First-principles data

hexagonal GaN, Al_Ga-Va_Ga associate, total spin moment of 1 μB in the -2 charge state and 0 μB in the -3 charge state by HISS (remark: such values missed their lab check) → E(q = -2, Req of q = -3) − E(q = -2, Req of q = -2) 0.70 eV, electron–phonon coupling strength (Huang–Rhys factor) in charge state -2, from the geometry of charge state -3 15, effective phonon energy at charge -2, -2/-3 configuration coordinate 40 meV, E(q = -3, Req of q = -2) − E(q = -3, Req of q = -3) 0.74 eV, electron–phonon coupling strength (Huang–Rhys factor) in charge state -3, from the geometry of charge state -2 15, effective phonon energy at charge -3, -2/-3 configuration coordinate 44 meV